Compound & Space group & Case & Functional & Remark & Result \\
\hline
monoclinic Al$_{6}$Cu$_{2}$NiPt & Cm, #8 & (010) facet, 6.2 Å slab & MS0 & - & DOS within ~0.2 eV of E$_{F}$ 0.397 states/eV per atom \\
Co4NiAl5 & P4/mmm & - & r²SCAN & - & DOS within ~0.2 eV of E$_{F}$ 0.498 states/eV per atom \\
rhombohedral Ni$_{3}$Si$_{4}$ & R-3m, #166 & (11-20) facet, 9.0 Å slab & OFR2 & - & DOS within ~0.2 eV of E$_{F}$ 0.355 states/eV per atom \\
trigonal Ir$_{2}$Sn$_{2}$Zn & P-3m1, #164 & (10-11) facet, 12.4 Å slab & HSE06 & - & DOS within ~0.2 eV of E$_{F}$ 0.348 states/eV per atom \\
NbPt$_{3}$ & - & slab model of the (100) surface, ca. 9 Å thick, outermost platinum exchanged for gold & WC & - & DOS within ~0.2 eV of E$_{F}$ 0.599 states/eV per atom \\
cubic GaMn$_{2}$Mo & Fm-3m, #225 & (110) facet, 8.2 Å slab & optB86b-vdW & doubtful & DOS within ~0.2 eV of E$_{F}$ 1.215 states/eV per atom; spin polarization P close to the Fermi level -10.55 %; maximum site-projected spin moment 3.169 Bohr magnetons \\
tetragonal InSc$_{2}$Zr & I4/mmm, #139 & - & PBEsol & - & DOS within ~0.2 eV of E$_{F}$ 1.221 states/eV per atom; average Fermi velocity 2.349 10⁵ m/s; polycrystalline shear modulus in the Voigt-Reuss-Hill approximation 39.99 GPa; Young's modulus (Voigt–Reuss–Hill average) 102.4 GPa; elastic constant C$_{11}$ 119.0 GPa; elastic constant C$_{12}$ 62.69 GPa \\
trigonal CrNTa & P31m, #157 & (10-10) facet, 13.1 Å slab & PBEsol & - & DOS within ~0.2 eV of E$_{F}$ 0.719 states/eV per atom; spin polarization P close to the Fermi level -0.20 %; maximum site-projected spin moment 0.947 Bohr magnetons \\
orthorhombic Co$_{4}$NiRu & Amm2, #38 & (110) facet, 5.3 Å slab & HSE06 & - & DOS within ~0.2 eV of E$_{F}$ 0.228 states/eV per atom; spin polarization P close to the Fermi level -16.67 %; maximum site-projected spin moment 2.280 Bohr magnetons \\
tetragonal CSb$_{2}$Ti$_{4}$ & I4/mmm, #139 & (001) facet, 7.0 Å slab & r²SCAN & - & DOS within ~0.2 eV of E$_{F}$ 0.951 states/eV per atom \\
tetragonal NbNi$_{4}$P$_{2}$ & P4$_{2}$/mnm, #136 & (001) facet, 8.8 Å slab & r²SCAN & - & DOS within ~0.2 eV of E$_{F}$ 0.736 states/eV per atom \\
tetragonal Ba$_{3}$Cu$_{2}$O$_{6}$ & I4/mmm, #139 & (101) facet, 7.7 Å slab & PBEsol & - & DOS within ~0.2 eV of E$_{F}$ 0.843 states/eV per atom \\
Y5PtZn4 & P4/mmm & (101) surface, 6.9 Å film & HSEsol & - & DOS within ~0.2 eV of E$_{F}$ 0.771 states/eV per atom \\
orthorhombic AuNi$_{2}$Zn & Pmmn, #59 & (100) facet, 6.4 Å slab & LDA & - & DOS within ~0.2 eV of E$_{F}$ 1.172 states/eV per atom \\
tetragonal AgCu$_{2}$ & I4/mmm, #139 & - & PBEsol & - & DOS within ~0.2 eV of E$_{F}$ 0.289 states/eV per atom; average Fermi velocity 10.31 10⁵ m/s \\
tetragonal CoFeGa & I4mm, #107 & (100) facet, 7.1 Å slab & PBEsol & - & DOS within ~0.2 eV of E$_{F}$ 0.969 states/eV per atom; spin polarization P close to the Fermi level -57.56 %; maximum site-projected spin moment 2.696 Bohr magnetons \\